[r2SCAN] trigonal Na2Pd2Sn in P-3m1, no. 164: average volume per atom = 20.8 A^3/atom
[r2SCAN] tetragonal Bi3(BF4)2F7 in P-42m, no. 111: average volume per atom = 17.1 A^3/atom
[HSE06] Li4Fe6O11 in C2: average volume per atom = 11.8 A^3/atom
[r2SCAN] trigonal Ti3PO2 in P-3m1, no. 164: magnetic moment per atom = 0.00 μ_B/atom